Computed values

Mo(CO)(NO)(a) → Mo(NO)(a) + CO(a) on the molybdenum (110) surface / optB88-vdW//rev-vdW-DF2 (remark: this method puts whole depositions too far uphill; a ligand is bound by another atom than usual) / reaction energy (each species adsorbed separately) 0.60 eV
the reaction N2H4* + O* → NH2NH* + OH* on Ru(0001) precovered with 9.8 O per nm², 1.02 nm² cell / r2SCAN+rVV10//rev-vdW-DF2 (remark: not checked against measurements) / reaction energy (each species adsorbed separately) -0.24 eV